{"formula": "AlPO4", "sg": "I-4", "case": "+2% biaxial strain in the (001) plane, other dimensions held", "xc": "r²SCAN+D4", "computed energy band gap [eV]": 6.36, "measured": "unstrained AlPO4 (phase not stated): optical gap 8.1 eV"}